zero-bias MIM junction of FE Hf₀.₅Zr₀.₅O₂(001) (Pca2_1) with W(110) on both sides, 8 cation planes thick, ordered alloy, bcc W strained to fit the film, single domain, polarization counted from cubic fluorite, with Sn in place of all the outermost cations at its top interface by PBEsol on r2SCAN+rVV10 geometries (remark: not checked against measurements; an interface reacted; such voltages were far off in lab checks, mostly with the wrong sign) → built-in voltage Vbi (top minus bottom electron barrier, D = 0) 0.43 V
clean Ir(111), C atom (in C2H6N; bonded to 3 H and N; one of 2 alike) of the adsorbed product of the step Ti(NMe2)4 → Ti(NMe2)3* + NMe2*, adsorbate coverage of 0.98 per nm² by RPBE ΔSCF on r2SCAN+rVV10 geometries (remark: its lab check passed, but had no case like this; the product may have lower forms) → C 1s BE (vs. EF, one-point calibration to experiment) 285.06 eV
polar orthorhombic HfO₂ (space group 29) with cation-site Tb at 12.5% and compensating O vacancies on 3.12% of the O sublattice, cell relaxed to zero stress, single Hf₂₈Tb₄O₆₂ SQS, all units switched together through Pbcm, oxygen penetrating the cation planes by r2SCAN+rVV10 (remark: not checked against measurements) → ferroelectric switching barrier 179.5 meV per formula unit, end-point energy difference of the switching path (final minus initial) at fixed dopant arrangement 25.3 meV per formula unit, c-axis spontaneous polarization, half the polarization change on switching 69.5 μC/cm2
diamond cubic Si (space group Fd-3m), Ge on Si's site next to Se on Si's site, net spin 1 μB at charge +1 and 0 μB at charge 0 by HSE06 (remark: such values missed their lab check) → luminescence band width at 0 K for capture of an electron by the defect with charge +1 0.06 eV, full width at half maximum of the emission band at 0 K for hole capture at charge 0 0.06 eV
an adlayer of CH2CHCH2 on Al-terminated NiAl(100), 1.0 nm² cell by r2SCAN+rVV10//rev-vdW-DF2 (remark: not checked against measurements; a forced packing, past saturation) → average formation energy per adsorbate with respect to CH₄ and H₂ gases, 7.0 adsorbates/nm² 2.95 eV
AlN (aluminium nitride), defect pair of Sc replacing Al and O replacing N, charge 0, spin 1/2, about C1 symmetry, nucleus: Al with 4 N at 1.87 to 1.91 Å, 3.0 Å from the atom with the most spin by DD-PBE0 on HSE06 geometries → ²⁷Al quadrupolar coupling constant -2.36 MHz, site spin magnetisation (Voronoi-cell integration) 0.063 electrons
monoclinic HfO2 (space group P21/c), Pb on Hf's site, charge +1, spin 1/2, about C1 symmetry, nucleus: O with 3 Hf at 2.05 to 2.13 Å, 2.66 Å from the atom with the most spin by r2SCAN on HSE06 geometries → site spin magnetisation (Voronoi-cell integration) 0.061 electrons
rhombohedral Bi3 Sb1 Te6 (space group R3̄m, No. 166), Cr at an interstitial site, atomically ordered alloy by r2SCAN+rVV10 with HSE06 band edges (remark: a lower state may be missing; a charge may not be stable; this method missed its lab check on levels) → zero-phonon energy for electron capture at a centre of charge +2 0.41 eV, reorganisation energy λ for electron capture by a centre of charge +2 0.06 eV, luminescence band width at 300 K for capture of an electron by the defect with charge +2 0.13 eV
amorphous In-Ga oxide (In:Ga = 1:5), O atom (bonded to 4 Ga at 1.86 to 2.14 Å), defect-free, quenched sample 8 by r2SCAN (remark: such values missed their lab check; a learned potential made the glass) → ¹⁷O quadrupole coupling C_Q (eQV_zz/h) 2.57 MHz, quadrupolar asymmetry 0.87
amorphous InGaZnO_x (In/Ga/Zn molar ratio 3/1/1), O atom (bonded to 3 In and 1 Zn; 3.38 Å from the defect) at an O vacancy (charge 0; the missing O was bonded to 2 In and 2 Zn; nearest metals Zn at 1.6 Å, Zn at 1.8 Å, In at 1.8 Å, In at 2.5 Å and Zn at 3.7 Å) by LAK on r2SCAN geometries (remark: such values missed their lab check; a learned potential made the glass) → ¹⁷O quadrupole coupling C_Q (eQV_zz/h) -1.25 MHz
free-standing single-layer hexagonal BN, one impact of a neutral 5 eV Cl atom, normal incidence, aim point 0.1 Å from the highest-lying B, line–atom distances 0.10 Å (B, at top) and 1.38 Å (N, at top), 0 K, depth = distance below the highest host atom, negative when above by r2SCAN molecular dynamics (remark: one trajectory, not a mean) → depth z of the projectile 118.5 fs into the simulation -2.42 Å
ZrN/o-ZrO₂/ZrN stack in short circuit ((001)-oriented Pca2_1 film, Zr-terminated (111) electrodes), abrupt monodomain MFM stack, ferroelectric of 8 cation layers, rs-ZrN strained to its lattice, P with respect to cubic fluorite by PBEsol on r2SCAN+rVV10 geometries (remark: the same calculation in r2SCAN+rVV10 missed its lab check; the electrode is strained by up to 6.2%; a band edge is near the Fermi level in r2SCAN+rVV10, so carriers may spill into the film; electrons in the film probably pin an interface's barrier; includes any change in the interface's bonding) → n-type Schottky barrier for P away from the electrode relative to P toward it 0.49 eV
non-crystalline In₂O₃, In atom (bonded to 6 O; 2.74 Å from the defect) at interstitial H (charge +1; as a hydroxyl; nearest metals In at 2.6 Å, In at 2.7 Å, In at 2.7 Å, In at 2.9 Å and In at 2.9 Å) by r2SCAN (remark: such values missed their lab check, which had only other elements; a learned potential made the glass) → ¹¹⁵In quadrupole coupling C_Q (eQV_zz/h) -215 MHz, quadrupolar asymmetry 0.50
α-Al2O3 (space group R-3c), F on O's site next to La on Al's site, charge 0, spin 1/2, about C1 symmetry, nucleus: Al with 5 O at 1.78 to 2.07 Å, 2.79 Å from the atom with the most spin by r2SCAN on HSE06 geometries (remark: this charge is never the stable one; the isotropic part lacks core polarization) → isotropic ²⁷Al HFCC 58.2 MHz, axial part b of the aluminum-27 hyperfine interaction (A∥ = A_iso + 2b) 4.70 MHz
aqueous cleavage of the Si-O bond of Si(OH)3-OPO(OH)2 (a cluster model of phosphosilicate glass) by F⁻ with NH4⁺, reactants plus 3 explicit H2O, preformed etchant complex conc. 1 M, associative mechanism by PBE0-D3(BJ)/SMD//B3LYP-D4 (remark: this method missed its lab check) → Gibbs free energy of activation ΔG‡ at 25 °C for the greatest climb from the reactants or any previously reached minimum 41.3 kJ/mol, per-bond log10 TST rate (rate in s⁻¹) for 1 M preassociated etchant at T = 25 °C 5.5
Ta2Si (space group I4/mcm), free-standing 0.65 nm diameter [110] nanowire, 18 atoms per repeat, as Ta12Si6, 300 K, current along the wire by RPBE on rescaled r2SCAN geometries (remark: not checked against measurements; gapped, so only thermal carriers conduct and the value is very unsure) → ballistic conductance Gb 0.782 G₀, Sharvin conductance per unit area 0.180 ×10¹⁵ S/m², ballistic conductance per area normalized to the bulk value 0.453, conductivity ratio σ/σ_bulk assuming equal, constant relaxation times 0.320, proportion of the ballistic conductance G_bal in the spin channel with the higher transmission 50 %
monoclinic ZrO2 (space group P21/c), Ti on Zr's site, charge -1, spin 1/2, about C1 symmetry, nucleus: Zr with 7 O at 2.06 to 2.29 Å, 3.43 Å from the atom with the most spin by PBEsol on HSE06 geometries (remark: hardly checked against measurements for such a metal; the isotropic part lacks core polarization) → Zr-91 spin-dipolar hyperfine constant A_dip (A∥ = A_iso + 2A_dip) -0.37 MHz
the aqueous cleavage of the Y-O bond of Y(OH)F(H2O)-OY(OH)2(H2O) (a cluster model of Y2O3) by HF with H3O⁺, 3 further explicit waters, etchant at 1 mol/L, its parts already together, a path on which the metal first binds the new group by ωB97M-V/C-PCM//B3LYP-D4 (remark: this method missed its lab check; includes the metal's uptake of water; the metal may hold too few waters; forms with a further bridge, which can be much lower, were left out) → Gibbs free energy of the reactant complex relative to the separated reactants at 25 °C -252.0 kJ/mol, Gibbs energy ΔG of the post-reactive complex relative to the reactants at infinite separation (25 °C) -270.2 kJ/mol
amorphous InGa₃Zn₂O₈ capped with amorphous HfO₂, added F atom (bonded to 1 Hf at 1.99 Å; 1.1 Å into the amorphous InGa3Zn2O8 from the interface) at an O vacancy with added F (charge +1; 1.1 Å into the amorphous InGa3Zn2O8 from the interface) in a stack by HSE06 (remark: one small model of the interface; includes a wider rearrangement of the stack) → IAO-derived net atomic charge q(F) in the ground state -0.50 e
gas-phase formation of Rh(PH₂)(CO)₂ and CH₃CHCH₂ from Rh(CH₂CHCH₂)(CO)₂ and PH₃ by protonolysis by transition-state theory with Eckart tunneling on ωB97M-V//ωB97X-D3(BJ) (remark: this method missed its lab check on rates) → log10 k_HPL at 100 °C (k in cm³/molecule/s) -25.7, log10 k_HPL at 200 °C (k in cm³/molecule/s) -23.2, log10 k_HPL at 300 °C (k in cm³/molecule/s) -21.5, log10 k_HPL at 400 °C (k in cm³/molecule/s) -20.3
attack of aqueous HF₂⁻, accompanied by NH₄⁺, that breaks the Ge–Ge bond of the Ge cluster model Ge(GeH₃)₂(OH)-GeH₃, 3 more waters included explicitly, 1 mol dm⁻³ etchant with its components already associated, proceeds directly with no adduct by ωB97M-V/SMD//B3LYP-D4 (remark: this method missed its lab check; the change with temperature is unreliable; ωB97M-V's barriers for Ge and SiGe are far above those from measured etch rates) → Gibbs free energy of activation ΔG‡ at 80 °C for the greatest climb from the reactants or any previously reached minimum 138.9 kJ/mol, per-bond log10 TST rate (rate in s⁻¹) for 1 M preassociated etchant at T = 80 °C -7.7
rutile germanium(IV) oxide, Cd replacing Ge by DD-RSH-CAM → zero-phonon energy for electron capture at a centre of charge -1 3.14 eV, reorganisation energy λ for electron capture by a centre of charge -1 0.80 eV, avg. phonon energy (e⁻ capture at q = -1) 81 meV, lower bound to the Huang-Rhys S factor for electron capture at a centre in charge state -1 9.9, classical NMP barrier (e⁻ capture, initial charge state -1) 1.71 eV, luminescence band maximum for radiative capture of an electron by the defect with charge -1 2.34 eV
Au on 1L 1T-HfSe₂ (one adsorbed atom) by transition-state theory on rev-vdW-DF2 with r2SCAN+rVV10's prefactor (remark: the same calculation in r2SCAN+rVV10 missed its lab check on barriers) → adatom hop rate per path along the easy diffusion direction at 25 °C 5.7e+09 s⁻¹, adatom hop rate per path along the easy diffusion direction at 100 °C 1.9e+10 s⁻¹, adatom hop rate per path along the easy diffusion direction at 250 °C 7.5e+10 s⁻¹
gas-phase ligand-exchange reaction Ga(C₂H₅)₃ + In(CH₃)₃ → Ga(C₂H₅)₂(CH₃) + In(C₂H₅)(CH₃)₂ by ωB97X-D3(BJ) → 298 K reaction entropy at 1 bar 13.1 J/(mol K), zero-point energy difference (products minus reactants) 0.5 kJ/mol